When Li₂ClBr (P4̄m2, tetragonal) is calculated with r2SCAN+D3(BJ) (remark: without LO-TO splitting), the top zone-centre optical mode is 394 cm⁻¹.